First-principles data

Gd₁₆Si₇O₃₆(AsO₄) in P1
functional: r2SCAN meta-GGA
bulk modulus B_0: 129 GPa

MnF2 in Pbcn
functional: r²SCAN+U
bulk modulus B_0: 81 GPa
expt.: MnF2 (rutile, P42/mnm): bulk modulus = 89.81 GPa (298 K, adiabatic, Hill average from single-crystal elastic constants, ultrasonic pulse)

Na2LaO(PO4) in Pna21
functional: DFT (PBEsol)
bulk modulus B_0: 56 GPa

MoO₂ in Pbcn
functional: r²SCAN+U
bulk modulus B_0: 238 GPa